Ca₅VP₄ (#1) by r2SCAN -> net magnetization 0.00 Bohr magnetons per atom
Sn₆SiO₈ (#216) by r²SCAN+rVV10 -> net magnetization 0.00 Bohr magnetons per atom
V₃(BO₃)₂ (#58) by r²SCAN+U -> net magnetization 0.00 Bohr magnetons per atom
Ga2NbO5 (P-1) by HSE06 (remark: the magnetic order is undecided) -> net magnetization 0.03 Bohr magnetons per atom
LaPdGe (Pnma) by r2SCAN -> net magnetization 0.00 Bohr magnetons per atom
Be₈Ni₉Cr₁₃Sn₂O₄₀ (#2) by r2SCAN -> net magnetization 0.14 Bohr magnetons per atom
La₃GaP₄ (#166) by r²SCAN+rVV10 -> net magnetization 0.00 Bohr magnetons per atom
SrGaSn₅ (#36) by r2SCAN -> net magnetization 0.00 Bohr magnetons per atom
Ga₂MoO₆ (#60) by r²SCAN+rVV10 -> net magnetization 0.00 Bohr magnetons per atom
InGeSb (#143) by r²SCAN+rVV10 -> net magnetization 0.00 Bohr magnetons per atom
GaSi₃N₅ (#12) by r2SCAN -> net magnetization 0.00 Bohr magnetons per atom
Fr₂SbH (#63) by r²SCAN+rVV10 -> net magnetization 0.00 Bohr magnetons per atom
MnNi₂Bi (#11) by r²SCAN+rVV10 (remark: the magnetic order is undecided) -> net magnetization 1.18 Bohr magnetons per atom
B2SeS2 (I-4) by r²SCAN+rVV10 -> net magnetization 0.00 Bohr magnetons per atom
ordered Hg₀.₄Zn₀.₆Te (#115) by r²SCAN+rVV10 -> net magnetization 0.00 Bohr magnetons per atom
Sn2Ge (C2/m) by r2SCAN -> net magnetization 0.00 Bohr magnetons per atom